formula  space group  method  remark  mean electronic dielectric constant ε∞  n_avg (long-wavelength limit, mean over directions)
rhombohedral Sc3In2Al2N7  R-3m  GGA-PBEsol  doubtful  9.224  3.037